Simulation summary

## orthorhombic CdSr2AsSb (Cmc21, #36), Si atom occupying a Sb lattice site, 1 in 6
PET-OMAD-S (machine-learned potential) results
substitution energy: 1.80 eV

## orthorhombic ordered InP0.2As0.8(010) (Imm2, #44), 10.7 Å film
r2SCAN results
electron affinity: 4.08 eV

## lithium azide (LiN3), (010) face, 11.5 Å film
PBEsol results
surface energy: 0.20 J/m2

## Mg6Ir (Cmcm)
optB88-vdW results
density of states within about 0.4 eV of the Fermi level: 0.450 states/eV per atom

## tetragonal barium indium oxide Ba2In2O5 (P4/mmm, #123)
HSE06 results
formation energy: -2.06 eV/atom

## rhombohedral TlLaSSe(11-20) (R3m, #160), 10.7 Å film
PBEsol results
ionization energy: 4.09 eV

## orthorhombic zinc tin oxide Zn2SnO4(110) (Cmmm, #65), 4.8 Å film
HSE06 results
calculated band gap: 3.34 eV

## monoclinic yttrium tungsten nitride YWN3 (C2/m, #12)
r2SCAN results
hole mass (harmonic mean over directions): 1.345 m_e

## tetragonal MgRhZn intermetallic (I4mm, #107), Al atom occupying a Zn lattice site, 1 in 9
SOGGA results
density of states within about 0.4 eV of the Fermi level: 0.292 states/eV per atom

## orthorhombic copper bismuth oxide CuBiO2 (Immm, #71), S atom occupying an O lattice site, 1 in 16
HSE06 results
calculated widest gap near the Fermi level: 1.706 eV
calculated gap between filled and empty levels: 1.706 eV

## trigonal ordered Hf0.25Zr0.75Sb0.5P0.5(11-20) (P3m1, #156), 9.5 Å film
r2SCAN results
density of states within about 0.2 eV of the Fermi level: 0.420 states/eV per atom

## tetragonal VPO5 (P4/nmm, #129)
r2SCAN results
hole mass (harmonic mean over directions): 1.981 m_e